First-principles data

Task: estimate the r²SCAN + Kubo-Greenwood on PBEsol geometries result for Ti$_{36}$Al$_{54}$O$_{10}$ as a non-crystalline solid (melt-quenched, atoms at rest) (remark: this method missed its lab check on glasses; a learned potential made the glass).
Answer: ρ(T → 0) 201 uOhm cm

Task: estimate the LDA + Kubo-Greenwood on PBEsol geometries result for palladium atoms randomly occupying titanium lattice sites in orthorhombic titanium disilicide (#70) (11.9 per 100 lattice sites, or 36% of the Ti sites, atoms at rest, averaged over directions).
Answer: residual (zero-temperature) resistivity 204 uOhm cm and residual resistivity per unit defect concentration 17 μΩ cm per % of sites

Q: What does r²SCAN + Kubo-Greenwood on PBEsol geometries give for Ti$_{45}$W$_{30}$N$_{25}$ as a non-crystalline solid (melt-quenched, atoms at rest) (remark: this method missed its lab check on glasses; its elements have begun to separate, so it may depend on the cell's size; a learned potential made the glass)?
A: The ρ(T → 0) is 189 uOhm cm.

Task: estimate the LDA + Kubo-Greenwood on PBEsol geometries result for indium atoms randomly occupying iridium lattice sites in cubic iridium (#225) (12.0 per 100 lattice sites, atoms at rest, averaged over directions).
Answer: residual (zero-temperature) resistivity 53.7 uOhm cm and residual resistivity per unit defect concentration 4.5 μΩ cm per % of sites

Task: estimate the r²SCAN + Kubo-Greenwood on PBEsol geometries result for gallium atoms randomly occupying silicon lattice sites in orthorhombic nickel monosilicide (#62) (12.0 per 100 lattice sites, or 24% of the Si sites, atoms at rest, averaged over directions) (remark: the extrapolation to zero broadening is over 20% unsure; a cell changed shape, which a film might not allow).
Answer: residual (zero-temperature) resistivity 12.6 uOhm cm and residual resistivity per unit defect concentration 1.1 μΩ cm per % of sites

Q: What does LDA + Kubo-Greenwood on PBEsol geometries give for randomly placed Br atoms on Cu sites in Cu (Fm-3m) (5.8 per 100 lattice sites, atoms at rest, averaged over directions)?
A: The residual (zero-temperature) resistivity is 50.3 uOhm cm and the residual resistivity per unit defect concentration is 8.7 μΩ cm per % of sites.

Task: estimate the PBEsol + Kubo-Greenwood result for oxygen atoms inserted at random interstitial positions in cubic trimolybdenum silicide (#223) (6.2 per 100 lattice sites, atoms at rest, averaged over directions) (remark: not checked against measurements; the interstitials may not be on their most stable site; another site could change it twofold or more; not fully relaxed).
Answer: residual (zero-temperature) resistivity 71.0 uOhm cm and residual resistivity per unit defect concentration 11 μΩ cm per % of sites

Q: What does r²SCAN + Kubo-Greenwood on PBEsol geometries give for sulfur atoms randomly occupying ruthenium lattice sites in hexagonal elemental ruthenium (#194) (3.1 per 100 lattice sites, atoms at rest, averaged over directions)?
A: The residual (zero-temperature) resistivity is 27.3 uOhm cm and the residual resistivity per unit defect concentration is 8.7 μΩ cm per % of sites.

Q: What does r²SCAN + Kubo-Greenwood on PBEsol geometries give for Mo$_{45}$N$_{30}$O$_{25}$ as a non-crystalline solid (melt-quenched, atoms at rest) (remark: this method missed its lab check on glasses; the true value may be far higher, owing to localization; a learned potential made the glass)?
A: The ρ(T → 0) is 350 uOhm cm.

Task: estimate the LDA + Kubo-Greenwood on PBEsol geometries result for palladium atoms randomly occupying cobalt lattice sites in cubic cobalt disilicide (#225) (2.9 per 100 lattice sites, or 9% of the Co sites, atoms at rest, averaged over directions) (remark: the extrapolation to zero broadening is over 20% unsure).
Answer: residual (zero-temperature) resistivity 6.3 uOhm cm and residual resistivity per unit defect concentration 2.2 μΩ cm per % of sites

Q: What does r²SCAN + Kubo-Greenwood on PBEsol geometries give for Ti$_{30}$Al$_{45}$N$_{25}$ as a non-crystalline solid (melt-quenched, atoms at rest) (remark: this method missed its lab check on glasses; its elements have begun to separate, so it may depend on the cell's size; a learned potential made the glass)?
A: The ρ(T → 0) is 197 uOhm cm.

Q: What does LDA + Kubo-Greenwood on PBEsol geometries give for randomly placed Al vacancies in CoAl (Pm-3m) (2.8 per 100 lattice sites, or 6% of the Al sites, begun with parallel moments, atoms at rest, averaged over directions, two spin channels in parallel) (remark: the extrapolation to zero broadening is over 20% unsure; spin mixing could raise it)?
A: The residual (zero-temperature) resistivity is 28.5 uOhm cm and the residual resistivity per unit defect concentration is 10 μΩ cm per % of sites.

Task: estimate the LDA + Kubo-Greenwood on PBEsol geometries result for indium atoms randomly occupying aluminum lattice sites in cubic aluminium (#225) (5.8 per 100 lattice sites, atoms at rest, averaged over directions).
Answer: residual (zero-temperature) resistivity 1.4 uOhm cm and residual resistivity per unit defect concentration 0.24 μΩ cm per % of sites

Task: estimate the r²SCAN + Kubo-Greenwood on PBEsol geometries result for randomly distributed La vacancies in cubic Al$_{2}$La (#227) (5.9 per 100 lattice sites, or 18% of the La sites, atoms at rest, averaged over directions).
Answer: residual (zero-temperature) resistivity 101 uOhm cm and residual resistivity per unit defect concentration 17 μΩ cm per % of sites